Calculated properties

Compound & Symmetry & Case & Theory & Remark & Result \\
\hline
In$_3$AuRh$_2$Ti$_3$Mg$_2$ & I$\bar{4}$m2 & (001) slab & r2SCAN & may be polar & γ$_{surf}$ 1.51 J m⁻² \\
Ti6PtPb & F4132 & - & r2SCAN & - & total magnetic moment per atom 0.00 Bohr magnetons per atom \\
Pt$_2$Ta & Immm & spin-orbit: if heavy & the Boltzmann equation for a metal (r2SCAN, scaled by Ziman's formula, with PBEsol's spin-orbit correction) & - & Ziman resistivity ρ$_e$-ph at T = 77 K (r²SCAN plus SOC correction, if any) 2.97 μΩ-cm \\
Hf$_7$AlN$_8$ & P3m1 & compare: mixture & PBEsol & - & V$_0$ (PBEsol) 11.39 Å^3/atom; PBEsol formation energy -1.740 eV per atom \\
AcPaO4 & I41/amd & - & HSE06 & - & calculated band-gap energy 4.24 eV \\
Os$_8$Hf$_7$Sc & I4/mmm & - & r2SCAN & - & density 17.20 g/cm^3; decomposition energy (negative if stable) -4 meV atom⁻¹; crystal binding energy relative to isolated atoms 7.85 eV per atom; density of states at the Fermi energy 0.15 per eV per atom \\
AlMg$_2$F$_7$ & P$\bar{1}$ & - & r2SCAN & - & bulk modulus B$_0$ 83 GPa \\
ReTeSe & F$\bar{4}$3m & - & r2SCAN & - & total magnetic moment per atom 0.00 Bohr magnetons per atom \\
Sr2HfO4 & Pbca & - & HSE06 & - & calculated band-gap energy 5.67 eV \\
AgIn5Te8 & P-42m & - & derived from AMSET without the carriers' screening of phonons (r2SCAN's bands fitted to HSE06's, with spin-orbit coupling), and from the phonons' Boltzmann equation (r2SCAN+rVV10) & - & figure of merit zT at 600 K and optimal hole doping, with κ$_l$ scaled from its 300 K value 0.41 \\
Sc$_6$ZnN$_4$ & I4/mmm & - & r2SCAN & - & electron-phonon resistivity at 300 K 30.8 μΩ-cm \\
Sn$_2$TeS$_3$Cl$_2$ & P1 & - & r2SCAN+rVV10 & - & density 3.77 g/cm^3; decomposition energy (negative if stable) 35 meV atom⁻¹; crystal binding energy relative to isolated atoms 3.29 eV per atom \\